DFT results

PBE0 gives a vacancy of Al next to interstitial H in θ-Al2O3 in C2/m (remark: v_Al–H_i(-4) may not be converged; v_Al(-3) may not be converged) a binding energy (positive if they attract) (v_Al(-3) + H_i(-1) → v_Al–H_i(-4)) of -0.77 eV. r2SCAN meta-GGA predicts that the vacancy–aluminum complex (v_O–Al_Zr) in HfZrO4 (HZO) in Pc (atomically ordered alloy) has a binding energy (positive if they attract) (Al_Zr(0) + v_O(+2) → Al_Zr–v_O(+2)) of 0.89 eV, a binding energy (positive if they attract) (Al_Zr(-1) + v_O(+2) → Al_Zr–v_O(+1)) of 1.10 eV, a binding energy (positive if they attract) (Al_Zr(-1) + v_O(+1) → Al_Zr–v_O(0)) of 0.84 eV, a binding energy (positive if they attract) (Al_Zr(-1) + v_O(0) → Al_Zr–v_O(-1)) of 0.32 eV and a binding energy (positive if they attract) (Al_Zr(-1) + v_O(-2) → Al_Zr–v_O(-3)) of -0.43 eV. HSE06 hybrid DFT gives the tantalum–aluminum complex (Ta_Hf–Al_Hf) in ferroelectric orthorhombic hafnia (remark: the host may rearrange around Al_Hf(+1)) a binding energy (positive if they attract) (Al_Hf(+1) + Ta_Hf(+1) → Al_Hf–Ta_Hf(+2)) of 0.15 eV. HSE06 hybrid DFT gives C on O's site next to Ge on Zr's site in monoclinic ZrO2 in P21/c a binding energy (positive if they attract) (C_O(+2) + Ge_Zr(0) → C_O–Ge_Zr(+2)) of 3.02 eV and a binding energy (positive if they attract) (C_O(-2) + Ge_Zr(0) → C_O–Ge_Zr(-2)) of 1.43 eV. PBE0 predicts that the aluminum–aluminum complex (Al_Ge–Al_Ge) in quartz-type germania has a binding energy (positive if they attract) (Al_Ge(-1) + Al_Ge(0) → Al_Ge–Al_Ge(-1)) of 0.59 eV and a binding energy (positive if they attract) (Al_Ge(-1) + Al_Ge(-1) → Al_Ge–Al_Ge(-2)) of -1.05 eV.